| formula | symmetry | case | functional | nearest-neighbor distance averaged over all atoms [Å] | geometric slab thickness excluding atomic radii [Å] | minimum nearest-neighbour distance [Å] |
|---|---|---|---|---|---|---|
| (110) PtRu surface | P4/mmm | film 9.5 angstroms in thickness | DFT (r2SCAN) | 2.646 | 7.609 | 2.588 |